Simulation summary

Calculations on a neutral Pt interstitial in Rb2PtAs2 (C2/c) (30-atom cell, from the pure elements) with DFT (PBEsol) yield a formation energy of 0.98 eV.
With r2SCAN meta-GGA, we obtain for VPd3 (Pm-3m) a formation energy of -0.26 eV/atom.
Calculations on the Y-Hf-Ni compound YHfNi (P4/nmm) with MACE-MPA-0 (machine-learned potential) yield a shear modulus (Hill average) of 30.01 GPa, a Young's modulus (Hill average) of 79.89 GPa, an elastic constant C11 of 119.1 GPa, an elastic constant C12 of 64.92 GPa, an elastic constant C13 of 52.40 GPa and an elastic constant C33 of 131.4 GPa.
Calculations on the (110) facet of Sc-Mn-Rh compound ScMnRh<sub>2</sub> (Fm-3m) (4.4 Å thick film) with HSE06 hybrid DFT yield a theoretical band gap of 0.00 eV.